Simulation summary

Si4TeS [P2/c], no spin | r2SCAN+rVV10 | volume 23.5 Å³/atom